Calculated properties

Task: estimate the rVV10 result for a (0 0 1) slab of YNbO4 (P2/c) (10.5 Å thick film) (remark: doubtful: it includes the strain energy of another functional's geometry).
Answer: γ_surf 1.08 J/m2